At the HSE06 on r2SCAN geometries level, an O atom (bonded to 3 Ga at 1.85 to 1.95 Å) in amorphous Ga-Zn-O with Ga:Zn = 2:1 (defect-free, quenched sample 1) (remark: such values missed their lab check; a learned potential made the glass) shows an oxygen-17 quadrupolar coupling C_Q of 6.60 MHz.
At the r2SCAN level, an O atom (bonded to 4 In; 3.29 Å from the defect) at an O vacancy holding two H (charge +2; as one H on metal and a hydroxyl; the missing O was bonded to 3 In; nearest metals In at 1.8 Å, In at 2.2 Å, In at 2.3 Å, In at 3.7 Å and In at 3.7 Å) in amorphous In-Ga oxide (In:Ga = 3:1) (remark: such values missed their lab check; a learned potential made the glass) shows an oxygen-17 quadrupolar coupling C_Q of 2.16 MHz and an asymmetry parameter η of the electric field gradient tensor of 0.72.
According to HSE06 on r2SCAN geometries, an O atom (bonded to 2 In and 1 Zn; 3.37 Å from the defect) at an O vacancy holding one H (charge -1; as H on metal; the missing O was bonded to 1 In, 1 Ga and 2 Zn; nearest metals Zn at 1.9 Å, Ga at 1.9 Å, In at 2.3 Å, Zn at 2.4 Å and Ga at 3.5 Å) in amorphous InGaZnO4 of low density (5.53 g/cm³) (remark: such values missed their lab check; a learned potential made the glass; it may ionize in a larger cell; metals trap two of the electrons, and in HSE06 such forms are almost never as stable as charge +1) has an oxygen-17 quadrupolar coupling C_Q of 5.33 MHz.
According to HSE06 on r2SCAN geometries, an O atom (bonded to 2 In and 1 Ga; 3.03 Å from the defect) at interstitial H (charge +1; as a hydroxyl; nearest metals Ga at 2.4 Å, Ga at 2.5 Å, Ga at 2.5 Å, Ga at 2.7 Å and In at 3.2 Å) in amorphous InGaZnO_x (In/Ga/Zn molar ratio 1/3/2) (remark: such values missed their lab check; a learned potential made the glass) has an oxygen-17 quadrupolar coupling C_Q of 5.95 MHz.
According to HSE06 on r2SCAN geometries, an O atom (bonded to 1 In, 1 Ga and 2 Zn; 3.40 Å from the defect) at an O vacancy holding one H (charge +1; as H on metal; the missing O was bonded to 1 In, 2 Ga and 1 Zn; nearest metals Zn at 1.9 Å, In at 2.0 Å, Ga at 2.4 Å, Ga at 2.9 Å and Ga at 3.2 Å) in amorphous InGaZnO_x (In/Ga/Zn molar ratio 1/2/1) (remark: such values missed their lab check; a learned potential made the glass; includes a lasting rearrangement of the glass) has an oxygen-17 quadrupolar coupling C_Q of 3.52 MHz.
At the LAK on r2SCAN geometries level, an O atom (bonded to 1 Ga and 2 Zn at 1.84 to 1.98 Å) in amorphous InGaZnO_x (In/Ga/Zn molar ratio 1/3/6) (defect-free, quenched sample 3) (remark: such values missed their lab check; a learned potential made the glass) shows an oxygen-17 quadrupolar coupling C_Q of 3.83 MHz.
At the HSE06 on r2SCAN geometries level, an O atom (bonded to 4 Zn; 3.64 Å from the defect) at an O vacancy holding one H (charge +1; as H on metal; the missing O was bonded to 4 Zn; nearest metals Zn at 2.1 Å, Zn at 2.3 Å, Zn at 2.4 Å, Zn at 2.6 Å and Zn at 3.3 Å) in amorphous InGaZnO_x (In/Ga/Zn molar ratio 1/1/4) (remark: such values missed their lab check; a learned potential made the glass; includes a lasting rearrangement of the glass) shows an oxygen-17 quadrupolar coupling C_Q of 1.16 MHz.